DFT results

With r²SCAN, we obtain for O1 Ti3 W1 [P4/mmm] (remark: the magnetic order is undecided) a magnetic moment of 0.00 μB per atom.
With r²SCAN, we obtain for B3 Co1 Cr1 [Cmcm] a magnetic moment of 0.00 μB per atom.